DFT results

ωB97X-D3(BJ) predicts that gaseous SF2 (name: sulfur difluoride) has a S(center)–F(ligand) distance of 1.594 Å and a F–S–F angle of 98 °. ωB97X-D3(BJ) predicts that gaseous SF6 (name: sulfur hexafluoride) has a S(center)–F(ligand) distance of 1.571 Å, a smallest fluorine–sulfur–fluorine angle of 90 ° and a max. bond angle F-S-F of 180 °.